Ag2MgZn3 (C2/m, no. 12) by r²SCAN -> imaginary dielectric function ε_2 (interband only) at 3 eV 7.6, imaginary dielectric function ε_2 (interband only) at 5 eV 2.4
Cu2Hf2Ni5 (C2/m, no. 12) by r²SCAN -> Re(ε) at 633 nm -7.1, ε_2 at 633 nm 23
Ga4RhZr (Cmcm, no. 63) by r²SCAN -> σ_abs/V for a small spherical nanoparticle in water at λ = 400–700 nm 11 μm²/μm³, σ_abs/V for a small spherical nanoparticle in water at λ = 700–1350 nm 4.1 μm²/μm³
CoTiV (Cmcm, no. 63) by r²SCAN -> compression modulus 170 GPa